Computed values

r2SCAN meta-GGA gives Ca1 Sn1 Sr1 (space group P63/mmc) a CIE L* of 79, an a* coordinate in CIELAB color space of -4, a b* coordinate in CIELAB colour space of 2 and a chroma C* of 5.